{"compound": "BaNiRuGe₂", "space_group": "I4̄m2", "system": "(100) slab, 8.1 Å thick", "method": "HSE03", "work function Φ [eV]": 3.43}
{"compound": "Ag₃Cu", "space_group": "P4/nmm", "system": "(100) slab, 7.1 Å thick", "method": "HSE06", "work function Φ [eV]": 4.08}
{"compound": "Sr₄ZnIn", "system": "film, in (110) orientation,, approximately 8 Å thick", "method": "r2SCAN", "work function Φ [eV]": 2.82}
{"compound": "Mn₃P", "system": "film, in (001) orientation,, about 9 Å thick, with iron in place of the outermost manganese", "method": "PBEsol", "remark": "doubtful", "work function Φ [eV]": 4.65}
{"compound": "ThIrSi₃", "space_group": "I4mm", "system": "(100) slab, 8.5 Å thick", "method": "TASK", "work function Φ [eV]": 3.77}
{"compound": "LaRhNiSnAs", "space_group": "P4/nmm", "system": "(100) surface, 4.3 Å film", "method": "r2SCAN", "work function Φ [eV]": 3.94}
{"compound": "VNi₂Te₃", "space_group": "P2₁/m", "system": "atomically thin sheet, thickness 1 layer", "method": "r2SCAN+D3(BJ)", "work function Φ [eV]": 4.69}
{"compound": "aluminum orthoarsenate", "space_group": "P2₁", "system": "(100) slab, 13.3 Å thick", "method": "r2SCAN", "remark": "doubtful: a missing or small moment may come from starting with too little spin, or none", "work function Φ [eV]": 7.57}